DFT results

Y₂P (Pnma) | r²SCAN | nearest neighbours (Y–P) 2.79 Å
Cs₂K₂BeP₂ (R3̄m) | r2SCAN+rVV10 | nearest neighbours (Be–P) 1.98 Å | nearest neighbours (K–P) 3.40 Å | nearest neighbours (Cs–P) 3.57 Å
La₃AuN (P4/mbm) | r2SCAN+rVV10 | nearest neighbours (La–N) 2.55 Å | nearest neighbours (La–Au) 3.16 Å
PtCu₆Au (P4/mmm) | r²SCAN | nearest neighbours (Cu–Cu) 2.60 Å | nearest neighbours (Pt–Cu) 2.60 Å | nearest neighbours (Cu–Au) 2.63 Å
ScTiAu4Al2 (P4/mmm) | r²SCAN | nearest neighbours (Au–Al) 2.77 Å | nearest neighbours (Ti–Au) 2.77 Å | nearest neighbours (Sc–Au) 2.84 Å
VNi₁₄Sn (P4/mmm) | r²SCAN | nearest neighbours (Ni–Ni) 2.43 Å | nearest neighbours (Ni–Sn) 2.52 Å | nearest neighbours (V–Ni) 2.52 Å
Cs₂YZn₃F₁₂ (R3̄m) | r²SCAN | nearest neighbours (Zn–F) 1.94 Å | nearest neighbours (Y–F) 2.18 Å | nearest neighbours (Cs–F) 3.23 Å
LaY14Zr (P4/mmm) | r²SCAN | nearest neighbours (Y–Zr) 3.46 Å | nearest neighbours (Y–Y) 3.51 Å | nearest neighbours (La–Y) 3.56 Å
Mg₄InSn₅ (P4/mmm) | r²SCAN | nearest neighbours (Mg–Sn) 3.16 Å | nearest neighbours (In–In) 3.29 Å
Li₃CeU₂Se₆ (C2/m) | r²SCAN | nearest neighbours (Li–Se) 2.85 Å | nearest neighbours (U–Se) 2.94 Å | nearest neighbours (Ce–Se) 2.98 Å
CuAmBr₆ (C2/m) | r2SCAN+U+rVV10 | nearest neighbours (Cu–Br) 2.46 Å | nearest neighbours (Am–Br) 2.70 Å
FrCr₅Se₈ (C2/m) | r²SCAN | nearest neighbours (Cr–Se) 2.48 Å | nearest neighbours (Fr–Se) 3.66 Å